Computed values

Formula; Case; Functional; Remark; Result
regular O atom near the interface of amorphous SiO2 on rutile SnO2(101); 0.8 Å into the amorphous SiO2 from interface 1, total charge +1, reaction: O-H → H on another O, sought towards the channel's middle; HSE06; "one path at one site in one model; a route with other bond changes is lower; not checked against measurements"; "ETS − EIS 1.68 eV; barrier height for the reverse reaction 0.95 eV"
amorphous In-Ga-Zn-O (In:Ga:Zn = 1:3:6); "O atom (bonded to 1 In and 2 Ga; 3.33 Å from the defect) at an O vacancy (charge +2; the missing O was bonded to 1 Ga and 2 Zn; nearest metals Zn at 2.3 Å, Zn at 2.4 Å, Ga at 2.5 Å, Zn at 2.9 Å and Ga at 3.0 Å)"; r2SCAN; "not checked against measurements; a learned potential made the glass; without the cell's charged background, about 0.2 eV higher per unit of positive charge; with the core hole its sign may differ"; "initial-state O 1s binding energy relative to the average for oxygen in the defect-free film 0.54 eV; O 1s BE shift (initial state only, same atom, defective minus pristine) -0.01 eV"
interstitial nitrogen just below the molybdenum (100) surface; the most weakly bound atom of an adsorbed layer of 10.1 N atoms/nm² (8 per cell), with the others left on the surface, most stable site 2.15 to 4.3 Å deep; RPBE on rescaled rev-vdW-DF2 geometries; the same calculation in rev-vdW-DF2 missed its lab check on pure metals; energy relative to adsorbed N 1.85 eV
gaseous BMe2(OSiH3); name: dimethyl(siloxy)borane; binary-encounter-Bethe (BEB) theory on G0W0 levels//ωB97X-D3(BJ); this method missed its lab check; peak total electron-impact ionisation cross-section 13.9 Å²